Simulation summary

compound & symmetry & system & functional & remark & result \\
\hline
Sr2ZnP2 & Cmc21 & - & r2SCAN+rVV10 & - & constant-volume specific heat (Cv, 298 K) 0.387 J/(g K) \\
C$_{7}$H$_{6}$FNO$_{4}$ & C2/c, monoclinic & - & r2SCAN+rVV10 & - & constant-volume specific heat (Cv, 298 K) 1.01 J/(g K) \\
InGeIrO$_{6}$ & P-31c, trigonal & calculated at 600 K & DFT (r2SCAN) & - & lattice thermal conductivity κ$_{L}$ in the a direction 6.5 W/mK; b-axis lattice thermal conductivity 6.5 W/mK; κ$_{L}$ along c 4.7 W/mK \\
Ni$_{2}$O(SO$_{4}$) & C2/m, monoclinic & - & r2SCAN+U & - & volume per atom 12.1 A^3/atom \\
K$_{2}$AgBi & Cmcm, orthorhombic & - & HSE06+SOC & - & intrinsic electrical conductivity divided by the relaxation time at 600 K 0.00017 ×10¹⁸ per Ω m s; intrinsic electrical conductivity divided by the relaxation time at 900 K 0.011 ×10¹⁸ per Ω m s \\
spinel CaY$_{2}$S$_{4}$ & - & calculated at 300 K & r2SCAN+rVV10 & - & phonon frequency below which 50% of the heat is carried 42 1/cm; phonon frequency below which 90% of the heat is carried 122 1/cm \\
In$_{6}$Se$_{7}$ & P2$_{1}$/m, monoclinic & conduction electrons & r2SCAN+SOC & The undoped crystal's own electrons and holes change the coefficient by 10 μV/K or more up to 10¹⁸ per cm³ at 300 K, up to 10¹⁹ at 600 K and up to 10²⁰ at 900 K, and the second set's often at heavier doping and lower temperature too. Those values hang on the gap, and on giving electrons and holes the same relaxation time. r2SCAN usually makes a gap too narrow. HSE06 gives these bands a gap of 0.30 eV & S (600 K, doping 1e+18 cm⁻³) -53 μV K⁻¹; S (600 K, doping 1e+19 cm⁻³) -136 μV K⁻¹; S (600 K, doping 1e+20 cm⁻³) -143 μV K⁻¹; S (600 K, doping 1e+21 cm⁻³) -47 μV K⁻¹ \\
Ge$_{3}$O$_{4}$ & P4$_{2}$/mbc, tetragonal & calculated at 600 K & DFT (r2SCAN) & - & median phonon group velocity (heat-carrying modes, κ$_{max}$ direction) 2.7 km s⁻¹; κ-weighted median phonon lifetime for transport along the most conductive direction 9.5 ps \\